revPBE run on TaSiC2 in P63mc, neutral silicon-on-carbon antisite defect (next to 3 Si and 1 Ta), 32-atom cell finished: density of states N(E) averaged over approximately E_F ± 0.4 eV = 0.320 states/eV per atom
optB88-vdW run on CsSnICl2 in P4/mmm finished: CBM effective mass = 0.12 m₀
PBE+D3(BJ) run on LaOI in P4/nmm, sheet, 2 layers finished: electron affinity χ = 3.2 eV
MACE-MPA-0 (machine-learned potential) run on NaScZn4N4 in P2/m, neutral Zn vacancy (4-fold site), 30-atom cell, from the pure elements finished: formation energy = 1.0 eV
DFT-PBEsol run on cobalt nickel silicide (CoNiSi4), (100)-oriented slab, about 8 Å thick ({110} on the underlying cubic axes), with Pt for the outermost Co finished: calculated bandgap = 0.0 eV
r²SCAN+D3(BJ) run on Hg2Zn2Se2TeS in R3m finished: bulk elastic modulus = 56 GPa
DFT-PBEsol run on lead tin sulfide (Pb2SnS3) in P21/m, lead-site silver (site 2 of 2), 1 in 8 finished: calculated HOMO-LUMO gap = 0.000 eV
DFT-r2SCAN run on M'-yttrium orthotantalate in P2/c, neutral vacancy on the yttrium sublattice, 24-atom cell finished: cell spin magnetic moment = 3 Bohr magnetons, maximum spin magnetic moment on a single atom = 0.515 Bohr magnetons